Calculated properties

[HISS] monoclinic Mn2 Se3 V1 [Pm], neutral Va(Se) center (next to 2 Mn and 2 V), 24-atom cell: calculated largest spacing between adjacent energy levels near the Fermi level = 0.881 eV, calculated gap between the highest occupied and lowest unoccupied levels = 0.881 eV, total spin moment ms of the cell = 0.000 Bohr magnetons, maximum local spin moment = 4.474 Bohr magnetons
[DFT-r2SCAN] Mg2Cd3S5 [R3m], Li substituting for Mg (site 1 of 2), 1 in 8: calculated largest spacing between adjacent energy levels near the Fermi level = 2.206 eV, calculated gap between the highest occupied and lowest unoccupied levels = 0.000 eV
[r2SCAN+rVV10] cubic Ca1 Lu2 O4 [Fd-3m]: calculated largest spacing between adjacent energy levels near the Fermi level = 4.174 eV, calculated gap between the highest occupied and lowest unoccupied levels = 4.174 eV
[HISS] y-Y2Si2O7, Fe(Si) center (site 1 of 2), 1 in 8: calculated largest spacing between adjacent energy levels near the Fermi level = 3.305 eV, calculated gap between the highest occupied and lowest unoccupied levels = 3.305 eV, total spin moment ms of the cell = 4 Bohr magnetons, maximum local spin moment = 3.161 Bohr magnetons